Q: What does r2SCAN give for HfNbCN (R3m)?
A: The mean density of states in a window of roughly ±0.4 eV centred on E$_F$ is 0.307 states/eV per atom.

Task: estimate the PBE result for L21 Ni$_2$MnSn.
Answer: mean density of states in a window of roughly ±0.2 eV centred on E$_F$ 0.648 states/eV per atom, Fermi-surface average of v$_F$ 4.501 10⁵ m/s, spin polarization near the Fermi level -26.23 % and maximum spin magnetic moment on a single atom 3.583 μB

Q: What does HSE03 give for a two-dimensional (2D) nanosheet of yttrium(III) selenide (R$\bar{3}$m) (3 layers)?
A: The calculated energy gap is 2.3 eV.

Task: estimate the PBE result for the SiSn(010) surface (Imm2) (11.1 Å film, hydrogen-capped).
Answer: VBM depth below vacuum 4.6 eV

Q: What does r2SCAN give for a thin film exposing the (100) face of nickel germanide (about 8 Å thick, with Al for the outermost Ge)?
A: The E$_{vac}$ − E$_F$ is 4.3 eV.

Q: What does vdW-DF-C09 give for a neutral In-site vacancy (site 2 of 2) in In$_2$GaSb$_3$ (P3m1) (24-atom cell, from the pure elements) (remark: doubtful: it includes the strain energy of another functional's geometry)?
A: The defect formation energy is 2.0 eV.

Task: estimate the r2SCAN result for a neutral Ge vacancy in A15 Ta3Ge (Pm-3n) (32-atom cell).
Answer: mean outward NN displacement Δr around the defect 0.027 Å and maximum host-atom displacement Δr$_{max}$ 0.030 Å

Task: estimate the PBEsol result for the (11-20) surface of CdMnSeTe (R3m) (4.4 Å film) (remark: not the ground state).
Answer: VBM depth below vacuum 4.7 eV

Task: estimate the PET-OMat-S+D3(BJ) (machine-learned potential) result for Ge$_3$Sn$_3$N$_8$ (P$\bar{6}$).
Answer: shear modulus (VRH average) 50.99 GPa, E$_{Hill}$ 126.7 GPa, C11 132.3 GPa, C12 58.41 GPa, C13 26.06 GPa and C33 268.5 GPa

Experiment gives bulk SiC (4H, P63mc) a band gap of 3.3 eV (approximate).
Task: estimate the HSE06@PBE result for the 4H-silicon carbide(10$\bar{1}$0) surface (10.7 Å film, hydrogen-capped).
Answer: calculated energy gap 3.6 eV

Task: estimate the PBE+D3(BJ) result for WMoSe3Te (Pmn21) (remark: doubtful).
Answer: m$_e$* 0.47 m_0

Q: What does LDA give for Nb replacing Ta in TaRe (Cmmm) (1 in 16)?
A: The ΔE$_{sub}$ is 0.1 eV.

Q: What does PBE give for a neutral Ca vacancy in CaSi2 (P4332) (24-atom cell, Si-rich) (remark: doubtful)?
A: The defect formation energy is 1.3 eV.

Q: What does RPBE give for a neutral Al vacancy in Y2ScAlN4 (P2/m) (32-atom cell) (remark: doubtful: the moment doesn't fit the electron count, so bands are partly filled on this k-mesh)?
A: The total spin magnetic moment of the cell is 2.285 μB and the maximum spin magnetic moment on a single atom is 0.371 μB.

Task: estimate the PBE result for the TaNbSb$_2$(010) surface (Imm2) (5.6 Å film).
Answer: E$_{vac}$ − E$_F$ 4.2 eV

Task: estimate the PBE result for the GeSi$_5$(010) surface (Imm2) (11.6 Å film, hydrogen-capped).
Answer: calculated energy gap 1.0 eV

Task: estimate the PBEsol+D3(BJ) result for a neutral Zn-site vacancy (site 1 of 4) in MgZn$_4$O$_5$ (R3m) (30-atom cell) (remark: doubtful: the moment doesn't fit the electron count, so bands are partly filled on this k-mesh).
Answer: total spin magnetic moment of the cell 1.893 μB and maximum spin magnetic moment on a single atom 0.382 μB

Q: What does PBEsol give for Ga$_2$Al$_4$As$_3$Sb$_3$ (Pm)?
A: The cell volume per atom is 26 Å³ per atom.

Task: estimate the PBEsol result for the PtNiSi$_2$(010) surface (Pmc2$_1$) (5.8 Å film).
Answer: E$_{vac}$ − E$_F$ 4.8 eV

Q: What does PBEsol give for the bismuth oxyselenide(101) surface (I4/mmm) (7.4 Å film)?
A: The surface energy γ is 0.5 J/m^2.

Task: estimate the r2SCAN result for Pb3CdSn2Te3Se3 (Amm2) (remark: doubtful: it includes the strain energy of another functional's geometry).
Answer: energy of mixing ΔE$_{mix}$ (reference states: Pb$_3$CdSn$_2$Te$_6$ and Pb$_3$CdSn$_2$Se$_6$, both in space group Cmmm) 23.73 meV/atom

Task: estimate the LDA result for Zr2SnPbH6 (Amm2) (remark: doubtful: it includes the strain energy of another functional's geometry).
Answer: energy of mixing ΔE$_{mix}$ (reference states: ZrSnH$_3$ and ZrPbH$_3$, both in space group Cmcm) 2.268 meV/atom

Task: estimate the r2SCAN result for Li2AgIn (F-43m).
Answer: mean density of states in a window of roughly ±0.4 eV centred on E$_F$ 0.323 states/eV per atom

Task: estimate the PBE result for Ba$_3$SrF$_4$Cl$_4$ (I4mm).
Answer: harmonic mean of the directional hole effective masses 1.850 m_0, shear modulus (VRH average) 17.67 GPa, E$_{Hill}$ 46.37 GPa, largest normal-mode wavenumber at the simulation cell's Brillouin-zone center 287.0 cm⁻¹, energy of mixing ΔE$_{mix}$ (reference states: BaFCl and SrFCl, both in space group P4/nmm) 8.018 meV/atom and Poisson's ratio from the Hill-averaged bulk and shear moduli 0.312